Calculated properties

According to revPBE, a two-dimensional (2D) nanosheet of WS2 has an electron affinity (EA) of 3.66 eV.